First-principles data

compound; case; method; remark; IR intensity per cell with the field normal to the surface [km/mol]
(2×2)-O/Ir(111), 0.25 ML in fcc hollow sites; band of the symmetric Pt-C stretch of CH3 bonded to Pt (one mode per cell) at the reacting site after the step Pt(MeCp)Me3 → C9H15Pt* + H* (Pt(MeCp)Me3 dissociates at a C-H bond of the ring's methyl), 1.0 nm² cell; DFT-PBEsol; "not checked against measurements; the product may have lower forms"; 5.6